First-principles data

m-HfO2, point defect Br_O, charge 0, spin 1/2, on the O site with 3 Hf at a mean 2.08 Å, about C1 symmetry, nucleus: O with 4 Hf at 2.08 to 2.29 Å, 2.08 Å from the atom with the most spin by HSE06 => isotropic ¹⁷O hyperfine coupling a 0.72 MHz, axial ¹⁷O hyperfine coupling b (A∥ = a + 2b) -7.08 MHz, quadrupole coupling eQVzz/h of ¹⁷O -0.51 MHz, field-gradient asymmetry η 0.55, net spin on the atom (in its Voronoi cell) 0.079 electrons, net p spin on the atom (in its PAW sphere) 0.017 electrons
α-Al2O3 (R-3c), La on Al's site next to interstitial O, charge +2, spin 1, about C1 symmetry, nucleus: O with 3 Al at 1.85 to 1.94 Å, 1 O at 2.10 Å and 1 La at 2.25 Å, 2.1 Å from the atom with the most spin by HSE06 => isotropic ¹⁷O hyperfine coupling a -38.4 MHz, axial ¹⁷O hyperfine coupling b (A∥ = a + 2b) -28.4 MHz, quadrupole coupling eQVzz/h of ¹⁷O -5.07 MHz, field-gradient asymmetry η 0.42, net spin on the atom (in its Voronoi cell) 0.337 electrons, net s spin on the atom (in its PAW sphere) 0.011 electrons
monoclinic ZrO2, Si_Zr-Vac_O complex, charge +1, spin 1/2, on the O site with 3 Zr at a mean 2.09 Å, about C1 symmetry, nucleus: O with 1 Si at 1.68 Å and 2 Zr at 2.20 to 2.24 Å, 3.78 Å from the atom with the most spin by HSE06 (remark: this charge is never the stable one) => isotropic ¹⁷O hyperfine coupling a -5.16 MHz, axial ¹⁷O hyperfine coupling b (A∥ = a + 2b) -1.28 MHz, quadrupole coupling eQVzz/h of ¹⁷O -4.26 MHz, field-gradient asymmetry η 0.62, net spin on the atom (in its Voronoi cell) 0.018 electrons, net s spin on the atom (in its PAW sphere) 0.001 electrons